Formula & Symmetry & Theory & Result \\
\hline
Sc₆IrBi₂ & #189 & r²SCAN & nearest-neighbour Sc–Ir distance 2.71 Å; nearest-neighbour Sc–Bi distance 3.06 Å \\
BiAlSe & P21/m & r2SCAN+rVV10 & nearest-neighbour Al–Se distance 2.45 Å; nearest-neighbour Bi–Al distance 2.72 Å \\
FeCoB₂ & #31 & r²SCAN & smallest boron–boron separation d_min 1.80 Å; nearest-neighbour Co–B distance 2.08 Å; nearest-neighbour Fe–B distance 2.14 Å \\
Rb3NaU2Se6 & C2/m & r2SCAN+rVV10 & nearest-neighbour U–Se distance 2.85 Å; nearest-neighbour Na–Se distance 3.04 Å; nearest-neighbour Rb–Se distance 3.32 Å \\
Ba7PtAu4 & Cm & r²SCAN & nearest-neighbour Ba–Pt distance 3.14 Å; nearest-neighbour Ba–Au distance 3.25 Å \\
Ca₃MgI₂Br₆ & #12 & r2SCAN+rVV10 & nearest-neighbour Mg–Br distance 2.64 Å; nearest-neighbour Ca–Br distance 2.89 Å; nearest-neighbour Ca–I distance 3.05 Å \\
(NO)(BrF4) & I4cm & r2SCAN+rVV10 & nearest-neighbour N–O distance 1.08 Å; nearest-neighbour Br–F distance 1.86 Å \\
Cs₂GaSb₂ & #62 & r2SCAN+rVV10 & nearest-neighbour Ga–Sb distance 2.55 Å; nearest-neighbour Cs–Sb distance 3.80 Å \\
Fe₂P₅O₁₅ & #7 & r2SCAN+U & nearest-neighbour P–O distance 1.47 Å; nearest-neighbour Fe–O distance 1.96 Å \\
Zr₂Ti₅Ni₂Zn & #127 & r²SCAN & nearest-neighbour Ti–Ni distance 2.43 Å; nearest-neighbour Ti–Zn distance 2.70 Å; nearest-neighbour Zr–Ni distance 2.89 Å \\
Ba3Pt2Cu & Pnma & r²SCAN & nearest-neighbour Pt–Cu distance 2.60 Å; nearest-neighbour Ba–Pt distance 3.17 Å; nearest-neighbour Ba–Cu distance 3.23 Å \\
FeRhSb₆ & #12 & r²SCAN & nearest-neighbour Fe–Sb distance 2.57 Å; nearest-neighbour Rh–Sb distance 2.61 Å \\
YAuSi & Immm & r²SCAN & smallest silicon–silicon separation d_min 2.34 Å; nearest-neighbour Au–Si distance 2.43 Å; nearest-neighbour Y–Au distance 3.11 Å \\
Cs₂TeCl₄F₂ & #139 & r2SCAN+rVV10 & nearest-neighbour Te–F distance 2.05 Å; nearest-neighbour Te–Cl distance 2.57 Å; nearest-neighbour Cs–Cl distance 3.58 Å \\
Cm₅O₄(SeO₃)₂Br₃ & #12 & r²SCAN & nearest-neighbour Se–O distance 1.67 Å; minimum Cm–O interatomic distance 2.29 Å; minimum Cm–Br interatomic distance 3.07 Å \\
La₃RhGe₂ & #62 & r²SCAN & nearest-neighbour Rh–Ge distance 2.68 Å; nearest-neighbour La–Rh distance 2.87 Å; nearest-neighbour La–Ge distance 3.08 Å \\
C₄H₆N₈O₄ & #43 & r2SCAN+rVV10 & nearest-neighbour H–N distance 1.02 Å; nearest-neighbour C–H distance 1.09 Å; nearest-neighbour O–N distance 1.24 Å; smallest nitrogen–nitrogen separation d_min 1.33 Å; nearest-neighbour C–N distance 1.34 Å \\
Zr₃CoIr₂ZnAl₂ & #38 & r²SCAN & nearest-neighbour Co–Al distance 2.46 Å; nearest-neighbour Co–Zn distance 2.51 Å; nearest-neighbour Ir–Al distance 2.71 Å; nearest-neighbour Zr–Ir distance 2.76 Å \\
LaMgZn & #187 & r²SCAN & nearest-neighbour Mg–Zn distance 2.87 Å; nearest-neighbour La–Mg distance 3.37 Å \\
Zr₄RhPd₃ & #6 & r²SCAN & nearest-neighbour Zr–Rh distance 2.70 Å; nearest-neighbour Zr–Pd distance 2.76 Å \\
Cs₂Ag₂ZrTe₄ & #21 & r2SCAN+rVV10 & nearest-neighbour Zr–Te distance 2.76 Å; nearest-neighbour Ag–Te distance 2.81 Å; nearest-neighbour Cs–Te distance 3.90 Å \\
SrRh₅P₃ & #63 & r²SCAN & nearest-neighbour Rh–P distance 2.21 Å; nearest-neighbour Sr–P distance 3.23 Å \\
Sr₂AgWO₆ & #12 & r²SCAN & nearest-neighbour W–O distance 1.90 Å; nearest-neighbour Ag–O distance 2.15 Å; nearest-neighbour Sr–O distance 2.44 Å \\
Cs₃Tl₂Te₄ & #15 & r2SCAN+rVV10 & nearest-neighbour Tl–Te distance 2.91 Å; nearest-neighbour Cs–Te distance 3.80 Å \\